DFT results

Q: What does r²SCAN on HSE06 geometries give for the point defect Tc_Al in AlN (charge -1, spin 5/2, about C3v symmetry, nucleus: Tc with 4 N at 2.14 to 2.15 Å, part of the defect and with the most spin) (remark: not checked against measurements)?
A: The quadrupole coupling eQVzz/h of ⁹⁹Tc is 0.60 MHz.

Q: What does r²SCAN on HSE06 geometries give for Tc on Zr's site in monoclinic ZrO2 (space group P21/c) (charge +1, spin 1, about C1 symmetry, nucleus: Tc with 7 O at 1.92 to 2.17 Å, part of the defect and with the most spin) (remark: not checked against measurements)?
A: The quadrupole coupling eQVzz/h of ⁹⁹Tc is -26.3 MHz.